DFT results

RbLiTa2O6 (Pmm2), +1% uniaxial strain along [100] / DFT (PBEsol) / d_max from Li to its first coordination shell 2.092 angstrom / mean transverse normal strain -0.213 %
Li₃Co₂NiO₆ (lithium cobalt nickel oxide) (No. 12), +0.8% biaxial strain in the (001) plane / DFT (PBEsol) / d_max from Li to its first coordination shell 2.250 angstrom / (001) out-of-plane strain -0.639 %